| Formula | Symmetry | Method | Remark | Highest zone-center phonon frequency [cm-1] |
|---|---|---|---|---|
| tetragonal AlZn5Ag4 | P4/mmm | MACE-MPA-0 (machine-learned potential) | without LO-TO splitting | 207 |
| rhombohedral CuV3Ti2 | R-3m | SevenNet-0 (machine-learned potential) | without LO-TO splitting | 323 |
| orthorhombic ordered Hg0.25Zn0.75Se0.25Te0.75 | Amm2 | Stillinger-Weber (force field) | without LO-TO splitting | 298 |
| tetragonal PdIr5 | P4/mmm | GAM | without LO-TO splitting | 206 |
| cubic Mo3ReO12 | Im-3m | PBEsol+U | without LO-TO splitting | 959 |
| trigonal Pb2ScLiO6 | P-31m | MACE-MPA-0 (machine-learned potential) | without LO-TO splitting | 586 |
| tetragonal Ga2CuPSe2 | I-4m2 | PET-OMAD-S (machine-learned potential) | without LO-TO splitting | 350 |
| monoclinic NiRb4O4 | C2/m | PET-OMat-S (machine-learned potential) | without LO-TO splitting | 563 |